r²SCAN predicts that the Pr-Cu-Ga compound Pr2CuGa3 (P6/mmm) (remark: 4f moments left out) has a net spin moment of 0.0 μB per atom.